DFT results

low-density amorphous InGaZnO4 (5.24 g/cm³), O atom (of a hydroxyl; neighbours Zn at 2.03 Å (which has 4 O), Zn at 2.05 Å (4 O), In at 2.15 Å (5 O); H at 0.969 Å; 0.97 Å from the defect) at an O vacancy holding two H (charge +2; as one H on metal and a hydroxyl; the missing O was bonded to 2 Ga and 1 Zn; nearest metals Ga at 1.8 Å, Zn at 2.0 Å, Ga at 2.7 Å, Zn at 3.1 Å and Zn at 3.6 Å) by HSE06 on r²SCAN geometries (remark: such values missed their lab check; a learned potential made the glass) => ¹⁷O quadrupolar coupling constant C_Q -6.19 MHz, quadrupolar asymmetry 0.51